Simulation summary

With r2SCAN+rVV10, we obtain for the band of the Si-O stretch of O bonded to In and Si (one mode per cell) at the reacting site after the step In-O-H* + HfCl4 → In-O-HfCl3* + HCl (earlier: InMe3 binds at O-H and loses Me as CH4, then H2O replaces the grafted group's Me with OH, releasing CH4 (twice)) on (101)-oriented alpha-cristobalite SiO$_2$ with 4.9 Q3 Si-OH surface sites per nm² (1.6 nm² surface cell) (remark: the product may have lower forms) a mean length of the stretching bonds of 1.590 Å, a Cartesian force constant between the bond's two atoms (along the bond) of 31.8 eV/Å² and a share of the named motion in the band of 79 %.